Computed values

DFT-r2SCAN gives a substitutional Pd impurity at the Hf site in monoclinic hafnium oxide (total magnetic moment 1 μB for q = -1 and 0 μB for q = -2, metastable configuration at q = -2) (remark: a lower electronic state was found; such values missed their lab check) a Franck–Condon relaxation energy in charge state -1 after a vertical transition from charge state -2 of 0.98 eV, a S (q = -1, from the q = -2 geometry) of 24, an accepting-mode phonon energy ħΩ for charge state -1, along the -1/-2 configuration coordinate of 33 meV, a Franck–Condon relaxation energy in charge state -2 after a vertical transition from charge state -1 of 0.97 eV, a S (q = -2, from the q = -1 geometry) of 26 and an accepting-mode phonon energy ħΩ for charge state -2, along the -1/-2 configuration coordinate of 31 meV.